Calculated properties

gaseous SiMe3(SMe)⁺, doublet, cation of: (methanethiolato)trimethylsilane | ωB97X-D3(BJ) | zero-point energy 4.091 eV
gaseous Co(CO)2(NO)(OH2)⁺, doublet, cation of: aquadicarbonyl(nitrosyl)cobalt | ωB97X-D3(BJ) | zero-point energy 1.273 eV
gaseous WO2I⁻, singlet, anion of: iododioxotungsten | ωB97X-D3(BJ) | zero-point energy 0.165 eV
gaseous B(SiH3)Cl2⁻, doublet, anion of: dichloro(silyl)borane | ωB97X-D3(BJ) | zero-point energy 0.806 eV | lowest harmonic wavenumber 119 cm-1 | highest harmonic wavenumber 2150 cm-1
gaseous CdBr2, name: cadmium dibromide | ωB97X-D3(BJ) | zero-point energy 0.042 eV
gaseous HN3, name: hydrazoic acid | ωB97X-D3(BJ) | zero-point energy 0.594 eV
gaseous AlCl(OEt), name: chloro(ethoxo)aluminium | ωB97X-D3(BJ) | zero-point energy 1.971 eV
gaseous MoO2(acac)2, name: bis(acetylacetonato)dioxomolybdenum | ωB97X-D3(BJ) | zero-point energy 6.385 eV
gaseous Ta(NEtMe)2⁺, triplet, rearranged, cation of: bis(ethylmethylamido)tantalum | ωB97X-D3(BJ) (remark: a ground state's spin is unsure) | zero-point energy 6.047 eV
gaseous YEtCl2⁻, doublet, rearranged, anion of: dichloro(ethyl)yttrium | ωB97X-D3(BJ) | zero-point energy 1.749 eV
gaseous RhOI⁺, quartet, cation of: iodooxorhodium | ωB97X-D3(BJ) (remark: a ground state's spin is unsure) | zero-point energy 0.085 eV
gaseous PH⁻, doublet, anion of: phosphorus monohydride | ωB97X-D3(BJ) | zero-point energy 0.142 eV | harmonic wavenumber 2298 cm-1
gaseous SnCl3(OAc)⁻, doublet, anion of: (acetato)trichlorotin | ωB97X-D3(BJ) | zero-point energy 1.478 eV
gaseous CBr2I2⁺, doublet, rearranged, cation of: dibromodiiodomethane | ωB97X-D3(BJ) | zero-point energy 0.188 eV | lowest harmonic wavenumber 97 cm-1 | highest harmonic wavenumber 782 cm-1
gaseous NbOBr3⁻, doublet, anion of: tribromooxoniobium | ωB97X-D3(BJ) | zero-point energy 0.140 eV | lowest harmonic wavenumber 27 cm-1 | highest harmonic wavenumber 1026 cm-1
gaseous LiCp⁺, doublet, cation of: (cyclopentadienyl)lithium | ωB97X-D3(BJ) | zero-point energy 2.220 eV